DFT results

NiAuPb2 (space group P-3m1) by GGA-PBEsol -> density of electronic states g(E) within roughly 0.2 eV on either side of the Fermi level 0.567 states/eV per atom, average Fermi velocity 6.760 10⁵ m/s, shear modulus (VRH average) 27.57 GPa, modulus of elasticity (Hill average) 74.55 GPa, elastic modulus C11 109.3 GPa, elastic modulus C12 60.71 GPa
NbWSnP (space group Imm2) by r2SCAN+D3(BJ)-ATM -> density of electronic states g(E) within roughly 0.2 eV on either side of the Fermi level 0.263 states/eV per atom, average Fermi velocity 4.744 10⁵ m/s
TeOBr₂I₂ (space group C2/m), cell parameters taken from WOBr₂I₂ by rMS-RPBEl -> density of electronic states g(E) within roughly 0.2 eV on either side of the Fermi level 0.661 states/eV per atom
Ti₂C (space group R-3m) by WC -> density of electronic states g(E) within roughly 0.2 eV on either side of the Fermi level 0.667 states/eV per atom, average Fermi velocity 2.875 10⁵ m/s
Hf2MoRu (space group P4/mmm) by r²SCAN -> density of electronic states g(E) within roughly 0.2 eV on either side of the Fermi level 0.808 states/eV per atom, average Fermi velocity 5.133 10⁵ m/s, ħω_p (directional average) 6.444 eV, Drude ħω_p (ab-plane component) 6.657 eV, Drude plasma energy ħω_p along the c axis 5.995 eV, direction-averaged ρλ 7.592 10⁻¹⁶ Ω m²
CaF2-type CoSi₂, +2% isotropic strain within the (111) plane by GGA-PBEsol -> density of electronic states g(E) within roughly 0.2 eV on either side of the Fermi level 0.357 states/eV per atom, average Fermi velocity 7.179 10⁵ m/s, ħω_p (directional average) 6.318 eV, Drude ħω_p (ab-plane component) 6.266 eV, Drude plasma energy ħω_p along the c axis 6.420 eV, direction-averaged ρλ 9.423 10⁻¹⁶ Ω m² [lab value: unstrained CoSi2 (Fm-3m): plasma energy = 5.8 eV (optical)]
CaZn₂GaSi (space group I4mm) by LDA (VWN) -> density of electronic states g(E) within roughly 0.2 eV on either side of the Fermi level 0.207 states/eV per atom
PbSiGe₆ (space group I-4), +2% isotropic strain within the (001) plane by TASK -> density of electronic states g(E) within roughly 0.2 eV on either side of the Fermi level 0.004 states/eV per atom
Hf₄C₃N (space group Pm-3m) by HISS -> density of electronic states g(E) within roughly 0.2 eV on either side of the Fermi level 0.114 states/eV per atom
Ta₃V₂W (space group Cmmm) by r²SCAN -> density of electronic states g(E) within roughly 0.2 eV on either side of the Fermi level 1.250 states/eV per atom
Ti₂TaN₃ (space group I4/mmm) by LDA -> density of electronic states g(E) within roughly 0.2 eV on either side of the Fermi level 0.406 states/eV per atom
Ta2ZrWC2 (space group P3m1), on the lattice of Ta2NbWC2 by HISS -> density of electronic states g(E) within roughly 0.2 eV on either side of the Fermi level 0.127 states/eV per atom
La₂Pd₂SiAs (space group P-6m2) by LAK -> density of electronic states g(E) within roughly 0.2 eV on either side of the Fermi level 0.379 states/eV per atom
ScPtZn (space group I4mm) by rev-vdW-DF2 -> density of electronic states g(E) within roughly 0.2 eV on either side of the Fermi level 0.377 states/eV per atom, average Fermi velocity 4.734 10⁵ m/s
full-Heusler LiRh₂Si by rev-vdW-DF2 -> density of electronic states g(E) within roughly 0.2 eV on either side of the Fermi level 0.244 states/eV per atom, average Fermi velocity 8.877 10⁵ m/s
Cr₂Tl (space group I4/mmm) by r²SCAN -> density of electronic states g(E) within roughly 0.2 eV on either side of the Fermi level 0.794 states/eV per atom, average Fermi velocity 3.487 10⁵ m/s, shear modulus (VRH average) 77.84 GPa, modulus of elasticity (Hill average) 201.7 GPa, elastic modulus C11 295.7 GPa, elastic modulus C12 101.5 GPa
δ-Ni₂Al₃ by HSE06 -> density of electronic states g(E) within roughly 0.2 eV on either side of the Fermi level 0.212 states/eV per atom
Heusler Ru₂MnGa by LDA (remark: not the ground state) -> density of electronic states g(E) within roughly 0.2 eV on either side of the Fermi level 0.351 states/eV per atom, average Fermi velocity 3.336 10⁵ m/s, near-EF spin polarization 59.63 %, largest single-site spin moment (m_max) 2.390 Bohr magnetons
MgRu₂Al₃ (space group P4/mmm) by r2SCAN+rVV10 -> density of electronic states g(E) within roughly 0.2 eV on either side of the Fermi level 0.212 states/eV per atom
MoCu₂Al (space group P4/mmm) by GGA-PBEsol -> density of electronic states g(E) within roughly 0.2 eV on either side of the Fermi level 0.521 states/eV per atom, average Fermi velocity 3.526 10⁵ m/s, shear modulus (VRH average) 84.63 GPa, modulus of elasticity (Hill average) 219.6 GPa, elastic modulus C11 259.7 GPa, elastic modulus C12 139.1 GPa
PtLiAgSb (space group F-43m), on the lattice of PtPdAgSb by vdW-DF3-opt2 -> density of electronic states g(E) within roughly 0.2 eV on either side of the Fermi level 0.293 states/eV per atom, average Fermi velocity 8.272 10⁵ m/s
Mo₂Al₃ (space group Fdd2), cell parameters taken from Nb₂Al₃ by GGA-PBEsol -> density of electronic states g(E) within roughly 0.2 eV on either side of the Fermi level 0.781 states/eV per atom
Ba2Cu3Se5 (space group Cmmm) by HISS -> density of electronic states g(E) within roughly 0.2 eV on either side of the Fermi level 0.204 states/eV per atom
La2MnCoSi6 (space group Amm2), -0.75% biaxial strain in the (001) plane by r²SCAN -> density of electronic states g(E) within roughly 0.2 eV on either side of the Fermi level 0.407 states/eV per atom, energy relative to the unstrained structure 1.322 meV/atom, average in-plane stress (σxx + σyy)/2 (tensile > 0) -1.643 GPa